crystal, method, remark, edge-diffusion jump rate per path along the base of the step at 25 °C [s⁻¹], edge-diffusion jump rate per path along the base of the step at 100 °C [s⁻¹], edge-diffusion jump rate per path along the base of the step at 250 °C [s⁻¹], edge-diffusion jump rate per path along the base of the step at 400 °C [s⁻¹]
individual Rh adatom at the Pt(111) B-step with triangular microfacets, transition-state theory on RPBE with PBEsol's prefactor, the same calculation in r2SCAN+rVV10 missed its lab check on barriers; functionals disagree on its spin, 150000, 3.9e+06, 1.6e+08, 1.3e+09
single Nb adatom at a close-packed step on Nb(110), transition-state theory on RPBE with PBEsol's prefactor, the same calculation in r2SCAN+rVV10 missed its lab check on barriers; the slab's magnetism may be an artefact, 2e+06, 3.2e+07, 7.8e+08, 4.5e+09
individual Zr adatom at the Cu(111) B-step with triangular microfacets, transition-state theory on RPBE with r2SCAN+rVV10's prefactor, "the same calculation in r2SCAN+rVV10 missed its lab check on barriers; the adatom is metastable, as it's lower once it enters or rearranges the surface", 1.9e+09, 7.6e+09, 3.7e+10, 9e+10
isolated Mn adatom at the A-type step (square microfacet) of Al(111), transition-state theory on RPBE with r2SCAN+rVV10's prefactor, "the same calculation in r2SCAN+rVV10 missed its lab check on barriers; the adatom is metastable, as it's lower once it enters or rearranges the surface", 300000, 8.1e+06, 3.4e+08, 2.7e+09
"a single Ru adatom at a B step (with a triangular microfacet), with Ni in every third site of its edge, of Ru(0001)", transition-state theory on PBEsol, the same calculation in r2SCAN+rVV10 missed its lab check on barriers; a lower route may have been missed; functionals disagree on its spin; the added element's arrangement is assumed, 0.35, 120, 92000, 3.6e+06
a single Al adatom at an A step (with a square microfacet) of Ag(111), transition-state theory on r2SCAN+rVV10, "this method missed its lab check on barriers; the adatom is metastable, as it's lower once it enters or rearranges the surface", 720000, 1.8e+07, 6.7e+08, 5.1e+09